Q: What does transition-state theory on rev-vdW-DF2//r²SCAN+rVV10 give for (cyclopentadienyl)tris(dimethylamido)hafnium adsorbed on a full inhibitor layer of octylphosphonic acid (bound by OctPO3H2 + OH* → PC8H18O3* + H2O; 4.1 per nm²) on amorphous SiO2 film surface with an areal OH density of 4.1/nm² (1.45 nm² cell, gas at 10 Pa) (remark: not checked against measurements; one patch of a glass that a learned potential made; the slab has a lower form; with estimated vibrations)?
A: The lg θeq for molecular adsorption at 250 °C, with no reactions considered is -10.1.